First-principles data

amorphous InGaZnO4 (cooled at 3 K/ps), O atom (neighbours Zn at 1.93 Å (which has 4 O), Zn at 1.95 Å (4 O), In at 2.09 Å (4 O); 2.31 Å from the defect) at an O vacancy (charge +1; the missing O was bonded to 1 In, 1 Ga and 2 Zn; nearest metals Zn at 1.9 Å, Ga at 2.0 Å, In at 2.5 Å, Zn at 2.9 Å and Ga at 3.7 Å)
functional: r²SCAN
remark: a learned potential made the glass; this form is never the stable one in HSE06
net s spin on the atom (in its PAW sphere): 0.004 electrons
net p spin on the atom (in its PAW sphere): 0.057 electrons

Pca2₁ HfO2 with 3.12% Ca on cation sites, compensated by vacancies on 1.56% of O sites, uniform cation-plane-crossing switching path through Pbcm (oxygen crosses), (111) film, ε_biax = -1%, one quasirandom Hf31CaO63 cell
functional: r2SCAN+rVV10
remark: this method missed its lab check; real films switch at far lower fields
intrinsic coercive field from the path's steepest slope (forward): 19.7 MV/cm
intrinsic coercive field from the path's steepest slope (backward): 18.7 MV/cm

Cl2 adsorbed on bare Si(100), with buckled dimers (p(2×2)), coverage 0.85 per nm², reacted: split into 2 × Cl (on Si), 1 Cl-Cl bond opened
functional: RPBE-D3//r2SCAN+rVV10
remark: the same calculation in r2SCAN+rVV10 missed its lab check
reactive adsorption energy from the gas (negative if exothermic): -5.11 eV

organosilicate glass (SiCOH) with one methyl group to three Si (modelled as Si30C10O55H30), reaction Si-O + NH3 → Si-NH2 + H-O of one molecule with one Si-O bond, at one 1.62 Å bond picked as typical, with the attacked Si bonded to 4 O, and the leaving O to 2 Si at an angle of 137° to the bond
functional: r2SCAN on r2SCAN+rVV10 geometries
remark: barely checked against measurements; the glass is a bond-switching model; probably about 0.2 eV too low, to judge by coupled cluster on molecules
transition-state energy (relative to the free gas and the empty glass): 1.81 eV
activation barrier (from the molecule's lowest state beside the bond): 1.92 eV

cubic Ta [#229], impurity-diffusion jump of one gallium atom into a neighboring tantalum vacancy, jump distance 2.86 Å, fractional displacement (0.5, 0.5, 0.5)
functional: PBEsol + a wind-force scattering model
remark: the same calculation in r2SCAN missed its lab check; its sign is often wrong in transition metals
electron-wind coefficient K, the wind's effective charge times the resistivity (negative if pushed along the electron flow) (current along the jump): 84 μΩ cm

gas-phase reaction SiH3Me + NH3 → SiH3(NH2) + CH4
functional: PBE0-D3(BJ)
remark: not checked against measurements; the barrier from the reactants' complex may be much higher
activation enthalpy at 298 K (one step, from separated reactants): 192.3 kJ/mol
activation entropy at 298 K and 1 bar (one step, from separated reactants): -134 J/(mol K)

(100) slab in vacuum with 9 cation layers cleaved from bulk rock-salt MgO (space group Fm-3m), adsorbate-free
functional: r2SCAN+rVV10
remark: not checked against measurements
surface energy (mean of both faces): 1.28 J/m2
energy relative to the bulk rock salt (Fm-3m) phase: 156.1 meV per cation
magnitude of the difference between its faces' vacuum levels: 0.00 eV

gas-phase dissociation SnH3(tBu)⁻ → SnH2(tBu)⁻ + H
functional: ωB97M-V//ωB97X-D3(BJ)
remark: not checked against measurements; the ion is at best metastable
dissociation energy at 0 K: 0.93 eV

near-interface oxygen vacancy in a-SiO2/a-InGaZnO4, structural model 2, 1.2 Å into the amorphous InGaZnO4 from interface 1, total charge +1, reaction: H in the O vacancy → the vacancy + H on a nearby anion
functional: HISS + transition-state theory with a kT/h prefactor
remark: one path at one site in one model; not checked against measurements
log10 of the zero-point-corrected forward rate per second (at 125 °C): -5.3
log10 of the zero-point-corrected forward rate per second (at 400 °C): 2.4

[CrCl3(OH)(H2O)2]⁻ anion in water, quartet state, octahedral geometry
functional: ωB97M-V/SMD//B3LYP-D4 with 12 explicit outer waters
total intrinsic atomic orbital charge on the outer waters: -0.10 e

amorphous Al2O3 with 7.2 OH per nm², reaction O-H* + Si2H6 → O-SiH2(SiH3)* + H2, 1.11 nm² cell
functional: rev-vdW-DF2//r2SCAN+rVV10
remark: not checked against measurements; includes a surface proton's move; one patch of a glass that a learned potential made; the slab has a lower form
reaction energy (from the separated reactants to the adsorbed products): -0.45 eV
reaction energy (from the separated reactants to the separated products): -0.38 eV
reaction energy (from the separated reactants to the separated products, with the surface annealed): -1.08 eV
desorption energy of the gaseous product: 0.08 eV

a-In–Ga–Zn–O with cation ratio In:Ga:Zn = 1:1:4, Zn atom (neighbours O at 1.90, 1.96 and 1.96 Å; H at 1.71 Å; nearest metal Zn at 2.69 Å; 1.71 Å from the defect) at interstitial H (charge 0; as H on metal; nearest metals Zn at 1.7 Å, In at 2.0 Å, Zn at 2.7 Å, In at 2.8 Å and Zn at 3.2 Å)
functional: HSE06 on r2SCAN geometries
remark: a learned potential made the glass; the structure isn't a minimum in HSE06; the isotropic part lacks core polarization; this form is never the stable one in HSE06
isotropic ⁶⁷Zn hyperfine coupling: -70.0 MHz
principal ⁶⁷Zn hyperfine value (smallest in size): -60.3 MHz
principal ⁶⁷Zn hyperfine value (middle in size): -64.4 MHz
principal ⁶⁷Zn hyperfine value (largest in size): -85.3 MHz